First-principles data

1. Hf2ZrSnSe4Te3S, sheet: MACE-MPA-0 (machine-learned potential) (remark: doubtful: the cell and its end members may not have kept one structure) energy of mixing from Hf2Zr2Se4Te3S and Hf2Sn2Se4Te3S as such sheets 1.144 meV/atom